Calculated properties

With MACE-MPA-0 (machine-learned potential), we obtain for GaB₂P₃ (space group P3m1) a mean atomic volume of 14.2 Å^3/atom.

With DFT (LDA), we obtain for Pb₂HgSe₃ (space group P-3m1) (remark: doubtful: the cell is unstable against strain in DFT) an elastic stiffness constant C44 of 10.70 GPa, an isotropic Poisson ratio (VRH) of 0.415, a polycrystalline longitudinal elastic wave velocity vl of 2.926 km s⁻¹, a vt (polycrystal) of 1.117 km s⁻¹ and a Debye temperature derived from elastic moduli of 128.3 K.

Calculations on Co2OS (space group P3m1) with MACE-MPA-0 (machine-learned potential) (remark: doubtful: it relaxed to a cell whose proportions differ from the given one's by over 8%) yield a G_VRH of 21.37 GPa, a Young's modulus E in the Hill approximation of 58.30 GPa, an elastic stiffness constant C11 of 97.23 GPa, an elastic stiffness constant C12 of 54.72 GPa, an elastic stiffness constant C13 of 59.29 GPa and an elastic stiffness constant C33 of 105.2 GPa.

With PBE+D3, we obtain for Mg₄CaO₅ (space group Immm) an E_f of -2.80 eV/atom.

Calculations on Sb₄Se₃Te₃ (space group Pm) with r2SCAN+rVV10 yield a theoretical band gap Eg of 0.63 eV. In the lab, Sb2Se1.5Te1.5 (alloy) shows an optical gap of 0.09 eV (optical properties).

With optB88-vdW, we obtain for NaScHf₂O₆ (space group I-42m) (remark: doubtful) a me* of 5.08 m0.

Calculations on Sr₂CaMoO₆ (space group Fm-3m) (at 3 GPa) with PET-OMat-S (machine-learned potential) yield a lowest zone-center optical phonon frequency (negative if imaginary) of -178.4 cm⁻¹.

With PBE+U, we obtain for Na2FeCr3O8 (space group C2/m) a mean atomic volume of 11.6 Å^3/atom.